DFT results

* orthorhombic rubidium calcium tribromide (RbCaBr3) (Pnma, #62): r2SCAN magnetic moment 0.00 μB/atom
* CuPtF6 (P-1): r²SCAN+U (remark: the magnetic order is undecided) magnetic moment 0.12 μB/atom
* cubic LiPtZn3 (P2_13, #198): r2SCAN magnetic moment 0.00 μB/atom
* orthorhombic RbDy2CuSe4 (Cmcm, #63): r2SCAN (remark: 4f moments left out) magnetic moment 0.00 μB/atom
* orthorhombic CaB2C6 (Fmm2, #42): r2SCAN magnetic moment 0.00 μB/atom
* monoclinic Sr2Sn(OH)8 (P2_1/c, #14): r²SCAN+rVV10 magnetic moment 0.00 μB/atom
* monoclinic Hf3SiO8 (C2, #5): r2SCAN magnetic moment 0.00 μB/atom
* hexagonal Mo2Fe3Si (P6_3/mmc, #194): OFR2 magnetic moment 0.87 μB/atom
* monoclinic Zr5Se8 (Cm, #8): r²SCAN+rVV10 magnetic moment 0.00 μB/atom
* CaRhH3 (Pm-3m): r2SCAN magnetic moment 0.00 μB/atom
* orthorhombic Pd5In2Al (Pbam, #55): r2SCAN magnetic moment 0.00 μB/atom
* orthorhombic Tc2FeAl3 (Pmmm, #47): revTPSS magnetic moment 0.00 μB/atom
* monoclinic HfGe2O6 (C2/c, #15): r2SCAN magnetic moment 0.00 μB/atom
* (NH4)2(HSO4)(H2PO4) (P21): r²SCAN+rVV10 magnetic moment 0.00 μB/atom
* orthorhombic BaPb (Cmcm, #63): r2SCAN magnetic moment 0.00 μB/atom
* tetragonal scandium monocarbide (ScC) (I4/mmm, #139): r2SCAN magnetic moment 0.00 μB/atom